## tetragonal MgTiPdIn in P4mm, no. 99, cell parameters taken from MgTiCuIn
DFT (PBEsol) results
electrical resistivity at 300 K: 44.0 uOhm cm

## orthorhombic CuRh2Al4 in Cmmm, no. 65
DFT (r2SCAN) results
electrical resistivity at 300 K: 35.3 uOhm cm

## hexagonal TiAs in P6_3/mmc, no. 194, at 2.5 gigapascals
DFT (r2SCAN) results
electrical resistivity at 300 K: 34.1 uOhm cm

## tetragonal Hf3TaC4 in I4/mmm, no. 139
DFT (PBEsol) results
electrical resistivity at 300 K: 13.9 uOhm cm

## tetragonal MgPt6Al in P4/mmm, no. 123
DFT (r2SCAN) results
electrical resistivity at 300 K: 19.1 uOhm cm

## rhombohedral Ca4Ga2Al in R-3m, no. 166
DFT (r2SCAN) results
electrical resistivity at 300 K: 42.0 uOhm cm

## IrAl5 in I4/mcm
DFT (r2SCAN) results
electrical resistivity at 300 K: 56.5 uOhm cm

## orthorhombic V2WGe2Si4 in C222, no. 21
DFT (r2SCAN) results
electrical resistivity at 300 K: 46.7 uOhm cm

## tetragonal YPdZnGe2 in I-4m2, no. 119, cell parameters taken from YPdZnSi2
DFT (r2SCAN) results
electrical resistivity at 300 K: 15.5 uOhm cm

## trigonal Ru2CuAl3 in P3m1, no. 156
DFT (PBEsol) results
electrical resistivity at 300 K: 48.5 uOhm cm

## orthorhombic WTaGe2Si2 in Amm2, no. 38
DFT (PBEsol) results
electrical resistivity at 300 K: 13.7 uOhm cm

## rhombohedral LaPtNiZn in R3m, no. 160
DFT (r2SCAN) results
electrical resistivity at 300 K: 22.6 uOhm cm

## V6AlSn in Amm2
DFT (PBEsol) results
remark: doubtful
electrical resistivity at 300 K: 139.5 uOhm cm

## hexagonal Rh3Al in P6_3/mmc, no. 194
DFT (PBEsol) results
electrical resistivity at 300 K: 33.2 uOhm cm

## tetragonal Au3Cu in P4/mmm, no. 123
DFT (PBEsol) results
electrical resistivity at 300 K: 2.9 uOhm cm
observed: Au3Cu (Fm-3m): resistivity = 2.3 μΩ cm (298 K, disordered, phonon part only)

## ZrAgSn in P63mc
DFT (PBEsol) results
electrical resistivity at 300 K: 58.4 uOhm cm